First-principles data

[r2SCAN+U] TiNb₃O₆ (R3̄, rhombohedral): heat of formation = -2.84 eV atom⁻¹
[DFT (r2SCAN)] Y₂P₄O₁₃ (C222₁, orthorhombic) (remark: signs depend on the cell's orientation): piezoelectric charge coefficient d14 = -0.1 pC/N, piezoelectric charge coefficient d25 = 0.1 pC/N, piezoelectric charge coefficient d36 = -0.2 pC/N
[r2SCAN + SOC] Ba2Ca(PO4)2 (C2/m), electrons: Seebeck coefficient at 600 K and a carrier concentration of 1e+18 cm⁻³ = -538 μV K⁻¹, Seebeck coefficient at 600 K and a carrier concentration of 1e+19 cm⁻³ = -342 μV K⁻¹, Seebeck coefficient at 600 K and a carrier concentration of 1e+20 cm⁻³ = -159 μV K⁻¹, Seebeck coefficient at 600 K and a carrier concentration of 1e+21 cm⁻³ = -47 μV K⁻¹
[r2SCAN+U] CoMnSc₂O₆ (P2₁/c, monoclinic), at T = 300 K: lattice contribution to the thermal conductivity parallel to a = 4.5 W m⁻¹ K⁻¹, lattice thermal conductivity along the b axis = 4.7 W m⁻¹ K⁻¹, lattice thermal conductivity along the c axis = 3.9 W m⁻¹ K⁻¹
[DFT (r2SCAN)] CaTa2O3(PO4)2 (C2/c), at 600 K: cubic force at classical thermal amplitudes (% of harmonic) = 18, Γ_4ph as a percentage of Γ_total for heat-carrying phonons = 17, 100 × κC/(κP + κC) = 39
[DFT (r2SCAN)] NbNiB₂ (Pnma, orthorhombic): Δa/a (%) per 1% ΔV/V = 0.35, relative change in lattice constant b (%) for a volume expansion of 1% = 0.31, percent change in lattice parameter c per 1% change in volume = 0.33
[r2SCAN+rVV10] defect chalcopyrite cadmium gallium selenide: max. phonon frequency = 274 cm^-1, highest longitudinal-optic mode frequency at the Brillouin zone centre = 274 cm^-1, centroid of the phonon DOS = 152 cm^-1, Debye temperature from the mean lattice vibrational frequency = 292 K, largest phonon DOS gap = 0 cm^-1, zero-point energy = 28.4 meV per atom
[hybrid DFT (HSE06)] Ba2PdF6 (Cmce), Pd 3d5/2 core level: binding energy EB (E_VBM = 0) = 334.40 eV